Computed values

DFT-r2SCAN run on Cu4Zn2Ge in Cmmm finished: colour CIELAB (L*) = 87, colour CIELAB (a*) = 2, colour CIELAB (b*) = 6, colour CIELAB (C*) = 7
DFT-r2SCAN run on Co1 Ge2 Sr1 in R-3m finished: volume = 20.1 Å³/atom
r2SCAN+rVV10 run on Cl2 S2 Yb1 in P-1 finished: states at the Fermi level = 0.99 per eV per atom
r2SCAN+rVV10 run on As1 Ba2 Cu1 P1 in Pmmn finished: interband ε2 (3 eV) = 5.9, interband ε2 (5 eV) = 7.1
DFT-r2SCAN run on Cr1 Cu1 Ni3 in C2/c finished: net magnetic moment = 0.00 μB/atom
DFT-r2SCAN run on Co1 Ir9 Ti2 in P4/mmm finished: shear modulus = 180 GPa, Young's modulus = 455 GPa, Poisson ratio = 0.26, density = 18.6 g/cm³, hydrostatic bulk modulus = 320 GPa, universal anisotropy index = 0.64
r2SCAN+rVV10 run on C11H9F3RuS in P-1 finished: electrons per atom (filled shells, S 3p) = 3.9, band centre from the valence band top (filled shells, S 3p) = -3.21 eV, electrons per atom (filled shells, F 2p) = 4.9, band centre from the valence band top (filled shells, F 2p) = -6.80 eV
DFT-r2SCAN run on F1 Se2 Sr1 Y1 in P4/nmm finished: gap slope with pressure = -48.6 meV/GPa, computed gap slope with log volume = 2.81 eV, computed least direct gap slope with log volume = 3.31 eV, hydrostatic bulk modulus = 57.9 GPa
DFT-r2SCAN run on Co1 Ga1 Nb4 in P4/mcc finished: quadrupole coupling size (Co) = 31.2 MHz, highest NQR line (Co) = 6.68 MHz, field gradient Vzz (Ga) = 5.08 ×10²¹ V/m², field gradient's asymmetry (Ga) = 0.00, quadrupole coupling size (Ga) = 21.0 MHz, highest NQR line (Ga) = 10.5 MHz
r2SCAN+rVV10 run on Ag1 In2 Na1 S4 in I-4 finished: band centre from the valence band top (filled shells, S 3p) = -2.26 eV
r2SCAN+rVV10 run on Al1 Ga1 Mg1 Se1 Te3 in P1 finished: electron mass (at 16° from the normal to the ab plane) = 0.35 m_e, electron mass (at 18° from a) = 0.42 m_e, electron mass (at 16° from [01−1]) = 0.47 m_e
r2SCAN+rVV10 run on O7 Sr1 Ta2 Tl2 in C2/m finished: mean electron effective mass = 0.48 m_e